DFT results

At the CHGNet 0.3.0 (machine-learned potential) level, cobalt arsenide sulfide (Pmn2_1) (under +3.6% shear between [010] and [001]) shows a wavenumber of the lowest-lying optical phonon at the Brillouin zone centre (negative if imaginary) of 77.79 1/cm. At the DFT-HSE06 level, Nb3B4 (Immm) shows a wavenumber of the lowest-lying optical phonon at the Brillouin zone centre (negative if imaginary) of 203.0 1/cm.